[HISS + transition-state theory with r2SCAN prefactors] O vacancy holding one H in amorphous In-Ga oxide (In:Ga = 1:1), averaged over sites (remark: a learned potential made the glass; not checked against measurements; in r2SCAN it would probably ionise first at some sites): lg(k/s⁻¹) at 100 °C of the lowest-barrier reaction turning metal-bound H into hydroxyl, q = +1 = -4.3, lg(k/s⁻¹) at 250 °C of the lowest-barrier reaction turning metal-bound H into hydroxyl, q = +1 = 0.6, lg(k/s⁻¹) at 400 °C of the lowest-barrier reaction turning metal-bound H into hydroxyl, q = +1 = 3.4
[transition-state theory on rev-vdW-DF2//r2SCAN+rVV10] amorphous HfO2 with 6.7 OH per nm², reaction O-H* + SiMe2(tBu)(NMe2) → O-SiMe2(tBu)* + HNMe2 (SiMe2(tBu)(NMe2) = (tert-butyl)(dimethylamino)dimethylsilane), 1.19 nm² cell, gas at 10 Pa (remark: this method missed its lab check on sticking probabilities; one patch of a glass that a learned potential made): Arrhenius activation energy of the reaction from the adsorbed state at 250 °C = 1.33 eV, base-10 logarithm of the unimolecular rate constant from the adsorbed state in s⁻¹ at 250 °C = -1.7, lg(k_rev/s⁻¹), T = 250 °C = -3.9, decadic logarithm of the reaction probability per incident molecule at 250 °C = -12.7
[r2SCAN+rVV10] low-density SiO2 glass, reaction Si-O + H2O → Si-OH + H-O of one molecule with one Si-O bond, at one 1.63 Å bond picked for a low transition state and for a low product, with the attacked Si bonded to 4 O, and the leaving O to 2 Si at an angle of 160° to the bond, with the molecule beside it, before it reacts (remark: the glass is a bond-switching model): Bader charge on Si at the site of attack = 3.26 e, Bader charge q(O) of the leaving atom = -1.63 e, q_Bader(O of the molecule) = -1.29 e, Bader charge of the transferred hydrogen = 0.65 e
[HSE06] polar Pca2₁ phase of Hf0.5Zr0.5O2 with 12.5 cat.% Ga and 12.5 cat.% Ta, zero pressure, one Hf12Zr12Ga4Ta4O64 SQS (remark: not checked against measurements; the polar phase is strongly distorted; uncertain, as one strain is very soft): bulk modulus (Voigt–Reuss–Hill average) = 112 GPa, G_VRH = 58 GPa
[HSE06 on r2SCAN geometries] low-density a-InGaZnO4 (ρ = 5.24 g/cm³), Ga atom (bonded to 4 O; 3.48 Å from the defect) at an O vacancy (charge +2; the missing O was bonded to 1 In, 1 Ga and 1 Zn; nearest metals In at 2.2 Å, Zn at 2.7 Å, Ga at 2.8 Å, Zn at 3.0 Å and Zn at 3.2 Å) (remark: such values missed their lab check; a learned potential made the glass): nuclear quadrupole coupling constant C_Q of ⁷¹Ga = 17.6 MHz
[r2SCAN+rVV10 on rev-vdW-DF2 geometries] bare Ru(0001), ordered monolayer of the amine C6H7N (R-NH2 → RNH2*, R = phenyl), 3.97 molecules per nm², 2 per cell (remark: not checked against measurements): reaction energy per molecule relative to the uncoated surface and gas-phase molecules (negative = favorable) = -1.38 eV, φ (uncoated substrate) = 5.17 eV
[HISS + transition-state theory with a kT/h prefactor] S vacancy near the interface of amorphous HfO2 on monolayer MoS2, 1.5 Å into the monolayer MoS2 from interface 1, total charge +1, reaction: H in the S vacancy → the vacancy + H on a nearby anion (remark: one path at one site in one model; not checked against measurements): log10 of the ZPE-corrected forward rate constant in s⁻¹ at 125 °C = -7.1, log10 of the ZPE-corrected forward rate constant in s⁻¹ at 400 °C = 1.3
[r2SCAN+rVV10] otherwise clean Si0.5Ge0.5(001)-2×1, strained to the lattice of Si (−2.0%), reaction SiH2Cl* → SiHCl* + H* (decomposition of an adsorbed fragment; the group's H moves to a surface Si atom that is two bonds from its site, and its Si atom bonds to a surface Ge atom that is two bonds from its site) at the two atoms of one dimer (Si-SiH2Cl and Si-Cl), 2.36 nm² cell (remark: not checked against measurements; one random arrangement of the alloy): reaction energy to the product, at the best site found = -0.68 eV
[r2SCAN+rVV10] organosilicate glass (SiCOH) with CH3/Si = 1/3 (Si30C10O55H30 model), reaction Si-O + H2O → Si-OH + H-O of one molecule with one Si-O bond, at a typical Si–O–Si linkage of 145°, breaking bond 1.6 Å, target Si bonded to 4 O, leaving O to 2 Si (remark: barely checked against measurements; the glass is a bond-switching model; probably about 0.2 eV too low, to judge by coupled cluster on molecules): transition-state energy relative to the gas-phase molecule and pristine glass = 1.18 eV, activation energy relative to the molecule's lowest-energy state next to the bond = 1.55 eV
[r2SCAN + Landauer transport] S at the asymmetric 52.2° grain boundary (3 -4 0)/(2 -11 10) (Σ75) in bcc Mo, lowest arrangement found, 5.37 solute atoms per nm² (remark: this method missed its lab check on pure metals' clean boundaries; the solute changed the boundary's structure; a lower structure may exist): segregation-induced change in GB specific resistance = 0.272 fΩ m², RA product = 1.22 fΩ m², R̄ (incident from (3 -4 0) grain) = 59.2 %, R̄ (incident from (2 -11 10) grain) = 58.6 %, Landauer conductance per unit area = 0.4840 ×10¹⁵ S/m²
[RPBE//r2SCAN+rVV10] NH2- and H-covered AlN(10-10), each outermost Al bearing one NH2 and each outermost N one H, reaction N-AlMe2* + H → N-AlMe* + CH4 (ligand's removal by a hydrogen atom; following N-H* + AlMe3 → N-AlMe2* + CH4; the grafted Al is bonded to one N and one NH2 of the surface), 0.93 nm² simulation cell (remark: not checked against measurements): ΔE_ads before reaction (negative if bound) = -0.02 eV, ΔE_rxn from the separated reactants to the separated products = -1.74 eV, product-complex energy relative to the separated reactants (products adsorbed, not yet desorbed) = -1.61 eV, product desorption energy = -0.13 eV
[PBE0-D3(BJ)//ωB97X-D3(BJ)] dipolar dissociation (DD) channel e⁻ + CF3OO → [O2]⁻ + [CF3]⁺ + e⁻ (gas phase), parent molecule: trifluoromethylperoxyl radical (remark: not checked against measurements): thermochemical reaction threshold ΔE(0 K) = 10.34 eV
[one-shot HSE06 on r2SCAN+rVV10 orbitals and geometries] Wulff-shaped particle of tetragonal (P42/nmc) ZrO2, with water at a chemical potential of -1.0 eV from a free molecule's energy at 0 K, from bulk and surface energies alone (remark: the same calculation in r2SCAN+rVV10 missed its lab check; rough under about 2 nm): equivalent sphere diameter below which it is more stable than the monoclinic (P21/c) phase (at that phase's density) = 0.51 nm
[rev-vdW-DF2] Cu_3 on Si(100)-(2×1) fully terminated by H at one H per dimer atom, most favorable adsorption geometry found, cluster unreacted with the surface (remark: the same calculation in r2SCAN+rVV10 missed its lab check; an atom lies within the surface; includes the cost of raising sunken adatoms to the surface; rests on an intact structure that is metastable against reacting with the surface; the flat form isn't level): Eb/n relative to isolated adatoms (positive = attractive) = 0.44 eV, energy cost of splitting off one atom as an isolated adatom = 0.52 eV
[harmonic transition-state theory on rev-vdW-DF2] surface reaction CH3N_ads → CH3_ads + N_ads on Al3Sc(111), Al/Sc termination (remark: this method missed its lab check on barriers): 200 °C forward rate constant, log10(k/s⁻¹) = -5.2, 300 °C forward rate constant, log10(k/s⁻¹) = -1.7, 400 °C forward rate constant, log10(k/s⁻¹) = 0.7, log10(k_rev/s⁻¹) at 300 °C, per site at unit coverages = -0.6
[LAK] Ru4Al3B2 [P4/mmm], r2SCAN-optimized geometry: resistivity–mean free path product for transport along a, constant-λ approximation = 30.0 ×10⁻¹⁶ Ω m², product of bulk resistivity and electron mean free path for current along c, with constant mean free path = 14.2 ×10⁻¹⁶ Ω m², ρ·λ (constant-MFP model, with ρ taken as 3/Tr σ) = 21.9 ×10⁻¹⁶ Ω m²